{"formula": "NaCl-type neodymium nitride", "xc": "HSE06+D3(BJ)", "theoretical band-gap energy [eV]": 0.4}
{"formula": "Zn3In2Te6", "sg": "P3m1", "case": "Cd substituting for In (4-fold site), 1 in 6", "xc": "rVV10", "lattice constant a [angstrom]": 4.392, "c [angstrom]": 21.43, "average of the 4 shortest interatomic distances from the doping site [angstrom]": 2.856, "per-atom volume change ΔV/V_0 [%]": -0.239}
{"formula": "ordered Mo0.5W0.5Si2(100) surface", "sg": "Cmmm, no. 65", "case": "9.0 Å film", "xc": "PBEsol", "surface formation energy [J/m^2]": 2.5}
{"formula": "alpha′-Ag3In(111) surface", "sg": "Pm-3m, no. 221", "case": "12.2 Å film", "xc": "r2SCAN+SOC", "electronic DOS in a window of about ±0.2 eV centered on the Fermi energy [states/eV per atom]": 0.351}